monoclinic CsLiPuBr5 (No. 15) / r²SCAN+rVV10 / magnetisation: 0.20 T
monoclinic Sc8ZnC4 (No. 12) / r2SCAN meta-GGA / magnetisation: 0.064 T / spin polarisation at Fermi level: 25 %
trigonal MnPtGeO6 (No. 163) / r²SCAN+U / magnetisation: 0.40 T
Y3Mg2Zn (P4/mmm) / r2SCAN meta-GGA / magnetisation: 0.020 T / spin polarisation at Fermi level: 4 %
triclinic Ca4Mn3TiO10 (No. 1) / r²SCAN+U / magnetisation: 0.40 T / spin polarisation at Fermi level: 100 %
Nb3VMn4 (P4/mmm) / r2SCAN meta-GGA / magnetisation: 0.22 T / spin polarisation at Fermi level: 36 %
orthorhombic Ca6Ni2In (No. 71) / r2SCAN meta-GGA / magnetisation: 0.048 T / spin polarisation at Fermi level: -32 %
hexagonal Ti6SiTe2 (No. 189) / r2SCAN meta-GGA / magnetisation: 0.18 T / spin polarisation at Fermi level: 48 %
tetragonal NiPd2Pt (No. 99) / r2SCAN meta-GGA / magnetisation: 0.42 T / spin polarisation at Fermi level: -52 %
cubic ScNi4Ag (No. 216) / r2SCAN meta-GGA / magnetisation: 0.19 T / spin polarisation at Fermi level: -63 %
trigonal CsEu(SO4)2 (No. 147) / r2SCAN meta-GGA / magnetisation: 0.32 T
RbKCrS3 (C2/c) / r²SCAN+rVV10 / magnetisation: 0.15 T
monoclinic BaZnMnF7 (No. 14) / r²SCAN+U / magnetisation: 0.35 T
monoclinic Li3U2PuS6 (No. 12) / r2SCAN meta-GGA / magnetisation: 0.50 T / spin polarisation at Fermi level: 100 %
rhombohedral Fe3V(PO4)6 (No. 146) / r²SCAN+U / magnetisation: 0.24 T / spin polarisation at Fermi level: -95 %
Rh2MnSi (Fm-3m) / r2SCAN meta-GGA / magnetisation: 1.11 T / spin polarisation at Fermi level: 85 %